Calculated properties

Compound	Symmetry	System	Theory	Remark	Density of states within about 0.4 eV of the Fermi level [states/eV per atom]
Y7Au2Te2	No. 44	-	r2SCAN-L	-	0.928
Ag2In	No. 189	Al-for-In substitution (Al_{In}) (site 1 of 2), site fraction 1/9	GAM	doubtful: the k-mesh, or the interpolation on it, may be too coarse	0.292
Pt6PdSn	No. 123	Cd-for-Sn substitution (Cd_{Sn}), site fraction 1/4	r2SCAN+SOC	-	0.953
CaYZn4	Immm	neutral Y interstitial, 24-atom cell	DFT (r2SCAN)	-	0.575